Calculated properties

We ran r2SCAN on the point defect Au_Si in Si (charge state +1) (remark: rough, as its electronic state depends on the k-points; rough, as an atom is too loosely held to be harmonic; sensitive to a small gap between the defect's levels) and found that its bond-stretching force constant k between Au and its nearest Si neighbor is 8.4 eV/Å² and its radial force constant kr between Au and each of the 2nd to 4th closest neighbouring Si atoms is 4.9 eV/Å².